CoIr2Si6 [P-3m1, trigonal], +2% uniaxial strain along [1-100] by DFT-r2SCAN -> mean density of states in a window of roughly ±0.2 eV centred on EF 0.320 states/eV per atom
AlW [Cmmm, orthorhombic] by DFT-r2SCAN -> mean density of states in a window of roughly ±0.2 eV centred on EF 0.427 states/eV per atom, average Fermi velocity 7.690 10⁵ m/s
AgIn [P-6m2, hexagonal], +2.25% uniaxial strain along [11-20] by DFT-PBE -> mean density of states in a window of roughly ±0.2 eV centred on EF 0.316 states/eV per atom, average Fermi velocity 10.95 10⁵ m/s, strain energy 1.320 meV/atom, uniaxial stress σ (positive in tension) 0.481 GPa
InAlAsSb [Pmm2, orthorhombic], at 2 GPa by DFT-r2SCAN -> mean density of states in a window of roughly ±0.2 eV centred on EF 0.358 states/eV per atom
TiMoS4 [P-6m2, hexagonal], -1.5% uniaxial strain along [1-100], other dimensions held by rSCAN (remark: doubtful) -> mean density of states in a window of roughly ±0.2 eV centred on EF 0.128 states/eV per atom
TaSiC2 [P3m1, trigonal] by DFT-PBEsol -> mean density of states in a window of roughly ±0.2 eV centred on EF 0.487 states/eV per atom, average Fermi velocity 3.334 10⁵ m/s
RuPdNi2Ge4 [Pm, monoclinic], -1.5% biaxial strain in the (001) plane by DFT-r2SCAN -> mean density of states in a window of roughly ±0.2 eV centred on EF 0.303 states/eV per atom, strain energy 4.999 meV/atom, mean in-plane stress σ∥ (positive = tensile) -3.688 GPa
Ga2AlN2Sb [P3m1, trigonal] by DFT-PBE -> mean density of states in a window of roughly ±0.2 eV centred on EF 0.192 states/eV per atom
NiCrP [P-62m, hexagonal] by DFT-PBEsol -> mean density of states in a window of roughly ±0.2 eV centred on EF 1.018 states/eV per atom, spin polarisation in the vicinity of the Fermi level 13.50 %, maximum site-projected spin moment 0.724 Bohr magnetons
Zr2HfTaGe4 [Pmmm, orthorhombic], -0.5% biaxial strain in the (010) plane by DFT-PBE -> mean density of states in a window of roughly ±0.2 eV centred on EF 0.458 states/eV per atom, strain energy 1.031 meV/atom, mean in-plane stress σ∥ (positive = tensile) -1.637 GPa
Ni3Pd [Fm-3m, cubic], at 7.5 GPa by DFT (LDA) -> mean density of states in a window of roughly ±0.2 eV centred on EF 1.824 states/eV per atom, average Fermi velocity 2.233 10⁵ m/s, spin polarisation in the vicinity of the Fermi level -38.73 %, maximum site-projected spin moment 0.489 Bohr magnetons
Cd2AsCl [R-3m], at 6 GPa by PBE+D3(BJ) -> mean density of states in a window of roughly ±0.2 eV centred on EF 0.200 states/eV per atom, average Fermi velocity 6.165 10⁵ m/s
MoPt [P-6m2, hexagonal], -2% biaxial strain in the (0001) plane by DFT-PBEsol -> mean density of states in a window of roughly ±0.2 eV centred on EF 0.753 states/eV per atom, average Fermi velocity 5.830 10⁵ m/s, mean in-plane stress σ∥ (positive = tensile) -11.87 GPa
Pd4GeTi [P-6m2], at 6 GPa by SCAN -> mean density of states in a window of roughly ±0.2 eV centred on EF 0.656 states/eV per atom
Ge2Sb2S5 [P-3m1, trigonal], on the lattice of Ge2Ga2S5 by DFT-PBE (remark: doubtful) -> mean density of states in a window of roughly ±0.2 eV centred on EF 0.048 states/eV per atom
CoPd2NiGe4 [Pm, monoclinic], -0.75% uniaxial strain along [001] by optB88-vdW -> mean density of states in a window of roughly ±0.2 eV centred on EF 0.318 states/eV per atom